crystal  system  functional  average effective coordination number of Te  average first-shell bond length of Te [Å]  average effective coordination number of Zr  average first-shell bond length of Zr [Å]  average effective coordination number of O  average first-shell bond length of O [Å]
polar o-ZrO2 with 6.25% of the cations replaced by Te  stress-free, one quasi-random Zr30Te2O64 cell  r2SCAN+rVV10  4.4  2.051  6.7  2.149  3.3  2.143